Computed values

r2SCAN gives SrMg4Pt (Pmma) a colour CIELAB (L*) of 86, a colour CIELAB (a*) of -2, a colour CIELAB (b*) of 2 and a colour CIELAB (C*) of 3.
r2SCAN gives Nd2Fe2O3Se2 (I4/mmm) a field gradient Vzz (Fe) of 8.09 ×10²¹ V/m², a field gradient's asymmetry (Fe) of 0.36, a field gradient Vzz (Se) of -3.39 ×10²¹ V/m² and a field gradient's asymmetry (Se) of 0.00.
r2SCAN predicts that CaPd8Zn4 (I4/mmm) has a nearest neighbours (Pd–Zn) of 2.56 Å and a nearest neighbours (Ca–Pd) of 3.01 Å.
r2SCAN predicts that Ti2NiRh2CuAl2 (P-4m2) has a formation energy of -0.74 eV per atom.
r2SCAN gives HfTa5C4 (C2/m) an electrons per atom (filled shells, Hf 5d) of 3.0, an electrons per atom (filled shells, Ta 5d) of 3.8, a band centre from the Fermi level (filled shells, Ta 5d) of -3.19 eV, an electrons per atom (filled shells, C 2p) of 3.3 and a band centre from the Fermi level (filled shells, C 2p) of -4.54 eV.
r²SCAN+U+rVV10 gives Li2MnGeBr6 (R3) an electron mass (in the ab plane) of 2.4 m_e and an electron mass (along c) of 1.7 m_e.
r2SCAN gives BaAg5Cd (I-4m2) a permittivity at 633 nm (ε1) of -16 and a permittivity at 633 nm (ε2) of 11.
r²SCAN + spin-orbit coupling gives Sr3AlAs3 (Pnma) a valence spin splitting of 0.00 meV, a valence spin splitting coefficient α of 0.00 eV Å, a conduction spin splitting of 0.00 meV and a conduction spin splitting coefficient α of 0.00 eV Å.
r²SCAN+rVV10 gives Ca5PbTe6 (C2/m) a field gradient Vzz (Pb) of 0.38 ×10²¹ V/m² and a field gradient's asymmetry (Pb) of 0.27.
r2SCAN predicts that Na2CdPb (F-43m) has an absorption of a small sphere in water (400 to 700 nm) of 11 μm²/μm³ and an absorption of a small sphere in water (700 to 1350 nm) of 4.4 μm²/μm³.
r²SCAN+rVV10 predicts that Nb2Te (P4/nmm) has a colour CIELAB (L*) of 77, a colour CIELAB (a*) of 4, a colour CIELAB (b*) of 5 and a colour CIELAB (C*) of 6.
r2SCAN gives CaMgSnO4 (Imma) a mean Bader charge (Ca) of 1.57 e, a mean Bader charge (Mg) of 1.76 e, a mean Bader charge (Sn) of 2.51 e and a mean Bader charge (O) of -1.46 e.
r2SCAN gives Sc4Pd3Au2 (C2/m) a reflectance (450 nm) of 36 %, a reflectance (550 nm) of 38 %, a reflectance (633 nm) of 47 % and a reflectance (650 nm) of 49 %.
r2SCAN predicts that Ca2SeS (P4/mmm) has a mean Bader charge (Ca) of 1.51 e, a mean Bader charge (Se) of -1.49 e and a mean Bader charge (S) of -1.54 e.
r²SCAN+rVV10 predicts that Na3LaU2Se6 (C2/m) has a field gradient Vzz (La) of 3.50 ×10²¹ V/m², a field gradient's asymmetry (La) of 0.08, a quadrupole coupling size (La) of 17.4 MHz and a highest NQR line (La) of 3.74 MHz.
r2SCAN predicts that BaCa3Si10O6N12 (P1) has a mean Bader basin volume (Ba) of 25.2 Å³, a mean Bader basin volume (Ca) of 12.3 Å³, a mean Bader basin volume (Si) of 3.1 Å³, a mean Bader basin volume (O) of 16.0 Å³ and a mean Bader basin volume (N) of 16.4 Å³.